Simulation summary

- stack of nitrided GeO2 on Ge(001), heterointerface 2: HSE (remark: one small model of the interface; this method missed its lab check) valence band discontinuity, Ev(Ge) − Ev(amorphous GeO₂) 3.35 eV, electron barrier height from the Ge CBM to the amorphous GeO₂ CBM 1.17 eV
- Si(110)/SiO₂/HfO₂ stack on the silicon substrate, interface 4, the lower (110) face of Si against SiO2: TASK (remark: one small model of the interface; the same calculation in HSE06 missed its lab check) valence band discontinuity, Ev(Si) − Ev(amorphous SiO₂) 3.37 eV, electron barrier height from the Si CBM to the amorphous SiO₂ CBM 4.12 eV